| Formula | Space group | Theory | Spectral width of the indefinite-permittivity range [eV] | Absorptive part ε_2 of the interband dielectric function averaged from 800 to 2500 nm |
|---|---|---|---|---|
| Ga2Rh3Y | P6/mmm | r²SCAN | 0.00 | 40 |
| PdSrGe2 | Cmcm | r²SCAN | 0.00 | 23 |
| Ga2InAg5 | Immm | r²SCAN | 0.00 | 56 |
| ZnZrMgSc | P4mm | r²SCAN | 0.00 | 36 |
| BiSc2Se | R3m | r²SCAN | 0.13 | 16 |
| TlPd2Li | I4/mmm | r²SCAN | 0.00 | 19 |
| Ba3In9Sn2 | Immm | r²SCAN | 0.00 | 47 |
| GaIn4RhY | P4/mmm | r²SCAN | 0.00 | 33 |
| Ga2Zn2Au5 | C2/m | r²SCAN | 0.00 | 50 |
| Au4Sr2Ba | Immm | r²SCAN | 0.00 | 19 |
| Y8Si3Te4S | R-3m | r2SCAN+rVV10 | 0.02 | 4.3 |
| RhNi5Sc6 | Cmmm | r²SCAN | 0.00 | 16 |
| Au2PdSr5 | I4/mcm | r²SCAN | 0.00 | 35 |
| Sb3As | R-3m | r2SCAN+rVV10 | 0.00 | 61 |
| SnHf4MgC2 | P-6m2 | r²SCAN | 0.02 | 31 |
| Ga4In2Mg | Cmmm | r²SCAN | 0.00 | 88 |
| Sc4C2TeS | P-6m2 | r²SCAN | 0.00 | 7.3 |
| In2ScY2 | Immm | r²SCAN | 0.00 | 25 |
| As4Te3 | R-3m | r2SCAN+rVV10 | 0.00 | 73 |
| AuPd4Mg2Sb | R-3m | r²SCAN | 0.00 | 27 |
| Y2Cu3AuGe4 | P-4m2 | r²SCAN | 0.00 | 32 |
| PdRhCa4 | C2/c | r²SCAN | 0.00 | 32 |
| Hf2CuIn | P4/mmm | r²SCAN | 0.00 | 46 |
| AlGa2Ti5 | I4/mmm | r²SCAN | 0.00 | 44 |